Calculated properties

## Ag2CrO2(10-10) surface (No. 164), slab thickness = 5.0 Å
HSE results
DOS within ~0.2 eV of EF: 0.198 states/eV per atom
spin polarisation near the Fermi level: 58.46 %
largest local spin magnetic moment μ_spin: 2.470 μB

## Ca8RhAg2 (No. 12)
GGA-PBEsol results
formation energy per atom: -0.2 eV atom⁻¹